Calculated properties

cubic Mg3Ba (Fm-3m, no. 225) by DFT (r2SCAN) -> volume 30 Å³/atom
tetragonal Rh3RuSc4 (I4/mmm, no. 139) by DFT (r2SCAN) -> volume 16 Å³/atom
monoclinic C11H11N3O (P21, no. 4) by r2SCAN+rVV10 -> volume 9 Å³/atom
rhombohedral ordered ScMg1.5Zn1.5 (R3m, no. 160) by DFT (r2SCAN) -> volume 19 Å³/atom
VNi2Al5 (I4/mmm) by DFT (r2SCAN) -> volume 13 Å³/atom
monoclinic CrTlO4Br (C2/m, no. 12) by DFT (r2SCAN) -> volume 19 Å³/atom
triclinic CuPbTlAs2S5 (P-1, no. 2) by DFT (r2SCAN) -> volume 24 Å³/atom
LaZnAl2Si (I4mm) by DFT (r2SCAN) -> volume 19 Å³/atom
orthorhombic PtPd2B (Imm2, no. 44) by DFT (r2SCAN) -> volume 13 Å³/atom
Hf3MnN (Cmcm) by DFT (r2SCAN) -> volume 16 Å³/atom
Tb3Tl5 (Cmcm) by DFT (r2SCAN) -> volume 27 Å³/atom
CoSb2F12 (P-1) by r2SCAN+U+rVV10 -> volume 13 Å³/atom
LiMgAlH6 (P42nm) by DFT (r2SCAN) -> volume 9 Å³/atom
rhombohedral Ir2Ni15Sc2 (R-3m, no. 166) by DFT (r2SCAN) -> volume 12 Å³/atom
monoclinic PuCeLi2Cl8 (P2/m, no. 10) by r2SCAN+U -> volume 27 Å³/atom
trigonal RuScAcO6 (P312, no. 149) by DFT (r2SCAN) -> volume 14 Å³/atom